Crystal	System	Method	Remark	Segregation energy relative to the equivalent site in bulk TiSi2 (negative if bound), most stable site [eV]
Co substituting for Ti at the (113) twin boundary in C54 TiSi2	coverage of 1.4 solute atoms per nm², with c the longest axis and a the shortest	PBEsol	not checked against measurements	-1.72